## (110)-oriented InGaNAs surface (No. 26), slab thickness = 9.9 Å
DFT-PBEsol results
ionization potential: 5.16 eV

## Hf2PdNi3Al2 intermetallic (No. 115), neutral Al_Hf, 32-site supercell
HISS results
density of states within about 0.4 eV of the Fermi level: 0.396 states/eV per atom

## calcium nickel oxide (CaNi2O5) (No. 59), Cu_Ni, 1/8 substitution
DFT-r2SCAN results
lattice constant a: 3.631 Å
lattice constant b: 10.42 Å
lattice constant c: 5.433 Å
mean distance from the doped site to its 5 nearest neighbours: 1.928 Å
change in volume per atom: 0.543 %

## K2HfTeO6 (Fm-3m), Ta substituting for Hf, 1 in 4
DFT-HSE06 results
remark: doubtful: it includes the strain energy of another functional's geometry
substitution energy: 3.48 eV